Calculated properties

Cd3Zn3TeS2Se3 [P31m] | PBE | B_0: 50 GPa
molybdenum | r²SCAN | B_0: 272 GPa [experimental value: bulk modulus 261.2 GPa (bcc, polycrystal, 298 K)]